First-principles data

cubic Laves phase NbCr2, biaxial ε∥ = +1.5%, (001) plane | DFT (r2SCAN) (remark: without LO-TO splitting) | ω_max(Γ): 402 cm^-1
YAuSe2 (space group C2/m) | DFT-PBEsol | heat of formation: -1.06 eV per atom